{"formula": "Li12MgZn12In4Ge16", "sg": "I-43m", "xc": "r²SCAN", "net moment [μB per atom]": 0.00}
{"formula": "Cd2SnSiP4", "sg": "I-4", "xc": "r2SCANh", "electronic permittivity": 9.38, "lowest optical vibration at Γ [cm⁻¹]": 66, "highest vibration at Γ, with the longitudinal shift [cm⁻¹]": 482}
{"formula": "LaAcO2Te", "sg": "Pmmn", "xc": "r2SCAN+rVV10", "volume [Å³ per atom]": 23.2}
{"formula": "HfCu3", "sg": "Fm-3m", "xc": "r²SCAN", "net moment [μB per atom]": 0.00}
{"formula": "Si3O6S", "sg": "Cm", "xc": "r2SCAN+rVV10", "volume [Å³ per atom]": 19.7}
{"formula": "KZnAs", "sg": "P63/mmc", "case": "(11-24) surface", "xc": "r2SCAN+rVV10", "surface energy [J/m²]": 0.59}
{"formula": "Ag2ZnSiTe4", "sg": "I-4", "xc": "HSE", "volume [Å³ per atom]": 30.1}
{"formula": "LuWB4", "sg": "Pbam", "xc": "HSE", "computed least direct gap [eV]": 0.58, "density [g/cm³]": 10.86, "energy above competing phases [meV/atom]": -52}
{"formula": "MnPt3O6", "sg": "Cmmm", "case": "temperature: 300", "xc": "Boltzmann equation in the hybrid HSE06", "mean width of the phonons, as a share of their frequency, at 300 K by the Boltzmann equation in HSE06 [%]": 0.85, "share of the lattice thermal conductivity that is tunnelling between modes at 300 K by the Boltzmann equation in HSE06 [%]": 0.57}
{"formula": "Al8C5S2", "sg": "P-3m1", "xc": "HSE", "volume [Å³ per atom]": 14.2}
{"formula": "MgMnSe2", "sg": "P-4m2", "xc": "r²SCAN", "volume [Å³ per atom]": 25.6}
{"formula": "NaCu2O4", "sg": "I41/a", "xc": "r2SCAN+U", "energy of formation [eV per atom]": -0.71}
{"formula": "CoTiN2", "sg": "C2/m", "xc": "r²SCAN", "bulk modulus [GPa]": 243}
{"formula": "bismuth oxide", "sg": "C2/c", "xc": "r2SCANh", "computed least direct gap [eV]": 3.80, "density [g/cm³]": 9.11, "lab value": "Bi2O3 (α (bismite), P21/c): density 9.37 g/cm³ (calculated from unit cell, X-ray density); Bi2O3 (β, tetragonal, P-421c): band gap 2.58 eV"}
{"formula": "Mg2TaN3", "sg": "C2/m", "xc": "r²SCAN", "bulk modulus [GPa]": 200}
{"formula": "Ag5Mn4Ga5CrTe15", "sg": "Cm", "xc": "HSE", "computed band gap [eV]": 1.04}